r2SCAN+rVV10 gives Rh on In's site in zinc-blende InP in F-43m a Rh–P nearest-neighbour bond length for charge +2 of 2.29 Å, an off-center displacement of Rh (charge state +2) of 0.07 Å, a Rh–P nearest-neighbour bond length for charge +1 of 2.30 Å and an off-center displacement of Rh (charge state +1) of 0.02 Å.
r2SCAN+rVV10//rev-vdW-DF2 gives CHC on Al3Sc(111) with mixed Al/Sc termination (simulation cell of 1.16 nm² in the surface plane) (remark: not checked against measurements; the surface itself rearranges) an adlayer formation energy per adsorbate at 6.9/nm², with gaseous CH4 and H2 as reference states of 3.34 eV.
PBEsol (partly with r2SCAN force constants) + T-matrix and Boltzmann transport predicts that a lanthanum atom occupying a carbon lattice site (La_C) in zinc-blende SiC (1×10²⁰ cm⁻³ defects in the +3 charge state, La displaced from the lattice site on relaxation, without phonon–carrier scattering) (remark: the same calculation in r2SCAN missed its lab check on dopants that give free carriers; the defect's scattering is probably a little low; may not be converged in the phonon mesh; from a small supercell, whose images affect the defect strongly) has a phonon thermal conductivity degradation (T = 300 K) of 75 % and an extra thermal resistivity at T = 300 K of 6.3 m K/kW.
r2SCAN+rVV10 gives the reaction HCl(g) → HCl(surface, split or whole) on initially clean β-Si3N4(10-10) surface after adsorption of 3.0 HCl molecules per nm² (lateral cell area of 1.32 nm²) (remark: not checked against measurements; a rebuilt layer, which a real surface needn't reach) a mean energy of reaction for building up this coverage from zero of -4.28 eV and a coverage-averaged reaction energy, 2.3 nm⁻² → this coverage of -3.91 eV.
RPBE//rev-vdW-DF2 predicts that OC(O)C(O)CC(O)O* dissociation to OC(O)CC(O)CO* + O* at the (111) surface of copper (remark: not checked against measurements) has a reaction energy for separately adsorbed reactants and products of 0.66 eV.
r2SCAN-D4/SMD//B3LYP-D4 gives the aqueous cleavage of the Si-O bond of Si(CH(CH3)2)(OH)2-OSiH3 (a cluster model of a low-k film or a silane's monolayer) by acid hydrolysis with H3O⁺ (3 additional explicit water molecules, 1 M etchant, associative mechanism) (remark: this method missed its lab check; in ωB97M-V/SMD it lies below a neighboring minimum, so is no barrier from that side; probably too high, as the hydronium must stay beside the bond) a free energy of TS1 with respect to the isolated reactants at 25 °C (Si–O formation with 2 H transfers) of 90.3 kJ/mol and a relative Gibbs energy of TS2 (Si-O cleavage and H transfer, 25 °C, separated reactants = 0) of 87.0 kJ/mol.
rev-vdW-DF2 with HSE06 band edges predicts that chlorine in an interstitial position (Cl_i) in Zn2SnO4 in P4122, tetragonal (Δμi = 0 for all elements, relative to the elemental phases) (remark: a lower state may be missing; not checked against measurements) has a formation energy for EF in the middle of the band gap of 2.89 eV and a most stable charge state with the Fermi level at midgap of 1 e.
PBEsol ΔSCF on HSE06 geometries gives an In atom (bonded to 5 O at 2.00 to 2.47 Å; 0.1 Å into the amorphous InGaZnO4 from the interface) in a stack of amorphous SiO2 on amorphous InGaZnO4 (model 2) (remark: atoms' shifts narrowly missed their lab check; one small model of the interface) an indium 3d binding energy minus its average over the interior of the amorphous InGaZnO4 layer of 0.43 eV, an In 3d binding-energy shift in the initial-state approximation, referenced to the mean line inside the amorphous InGaZnO4 layer of 0.16 eV and an In 3d final-state shift vs. the mean BE inside the a-InGaZnO4 layer of 0.27 eV.
r2SCAN+rVV10 predicts that epitaxial Cu strained to the in-plane lattice of Pd(111) (remark: this method missed its lab check on wetting; the program warned about an electronic state; the slab's magnetism may be an artefact) has a ΔE per atom for adding monolayer 1 from unstrained bulk metal (< 0 for wetting) of 0.02 eV, a formation energy per atom of monolayer 2 relative to the unstrained bulk metal of 0.06 eV, a formation energy per atom of monolayer 3 relative to the unstrained bulk metal of 0.13 eV, a change in surface energy on adding the first monolayer, relative to the bulk metal of 0.05 J m⁻², a cohesive energy per atom of the first monolayer on the substrate, including film–substrate bonding, vs. free atoms (positive = bound) of 4.11 eV and an energy cost per atom of placing the first monolayer in the second layer, with the substrate's top layer above it of -0.24 eV.
r2SCAN+rVV10 predicts that a free-standing wurtzite (P6_3mc) ZnO(11-20) slab with 10 cation layers (surface loading of 1 HCl for every 29 Å² of each face) (remark: not checked against measurements) has a layer-averaged bond length for cation layer 1 (layer 1 outermost, both faces averaged) of 1.990 Å, a layer-averaged bond length for cation layer 2 (layer 1 outermost, both faces averaged) of 1.964 Å, a layer-averaged bond length for cation layer 3 (layer 1 outermost, both faces averaged) of 1.971 Å, a layer-averaged bond length for cation layer 4 (layer 1 outermost, both faces averaged) of 1.969 Å and a layer-averaged bond length for cation layer 5 (layer 1 outermost, both faces averaged) of 1.969 Å.
RPBE//r2SCAN+rVV10 predicts that the reaction Mg(C5H5)2(g) + H* → MgC5H5* + C5H6(g) (exchange with a surface group; the molecule's C atom bonds to the surface group's H atom, and the rest of the molecule stays on the surface) at a surface Ga atom on H-covered GaN(0001) (H on three top atoms in four, 1.05 nm² cell) (remark: not checked against measurements; other bonds change too) has an energy of adsorption before reaction, with negative values for bound states of 0.44 eV, an energy of reaction between isolated reactants and isolated products of 1.62 eV, a reaction energy ΔE, separated reactants → adsorbed products (before desorption) of 1.57 eV and an energy needed to release the adsorbed product into the gas phase of 0.06 eV.
DFT (PBEsol) gives F migration by the interstitial mechanism in fcc Ir in Fm-3m (path: the lowest for long-range travel) (remark: this method missed its lab check) a lowest principal value of the migration dipole tensor, P_saddle − ⟨P_ground⟩ with the ground state averaged over its orientations (positive when it dilates the lattice) of -3.0 eV, an intermediate principal component of the activation elastic dipole, saddle point minus orientation-averaged ground state (positive if it expands the crystal) of -0.4 eV and a largest principal value of the saddle-point elastic dipole tensor relative to the orientationally averaged ground-state dipole tensor (positive for lattice expansion) of 3.0 eV.